Computed values

r2SCAN+rVV10 run on polar orthorhombic (Pca21) Hf0.5Zr0.5O2 with Y on 6.25% of the cation sites and Ta on 6.25% of the cation sites, clamped to the polar phase's (001) plane at +2% biaxial strain, in its own lowest orientation, one quasi-random Hf14Zr14Y2Ta2O64 cell finished: effective coordination number of Y = 6.7, mean interatomic distance from Y to its bonded neighbors = 2.273 Å, effective coordination number of Hf = 6.5, mean interatomic distance from Hf to its bonded neighbors = 2.138 Å, effective coordination number of Zr = 6.6, mean interatomic distance from Zr to its bonded neighbors = 2.154 Å
r2SCAN+rVV10 run on polar orthorhombic (Pca21) HfO2 with Y on 12.5% of the cation sites and compensating vacancies on 3.12% of the O sites, clamped to the polar phase's (111) plane at +2% biaxial strain, in its own lowest orientation, one quasi-random Hf28Y4O62 cell finished: effective coordination number of Y = 6.7, mean interatomic distance from Y to its bonded neighbors = 2.296 Å, effective coordination number of Hf = 6.4, mean interatomic distance from Hf to its bonded neighbors = 2.132 Å, effective coordination number of O = 3.3, mean interatomic distance from O to its bonded neighbors = 2.146 Å
r2SCAN+rVV10 run on Y/Al co-doped BaTiO3 perovskite (6 Y replacing Ba and 6 Al replacing Ti per 8 f.u.), one quasi-random cell, stress-free, space group Cc (remark: not checked against measurements) finished: effective coordination number of Y = 8.3, maximum displacement d_max of Y from its ideal site = 0.27 Å, ⟨Al–X⟩ bond length = 1.912 Å, d_min of Al bonds = 1.873 Å, effective coordination number of Al = 6, maximum displacement d_max of Al from its ideal site = 0.07 Å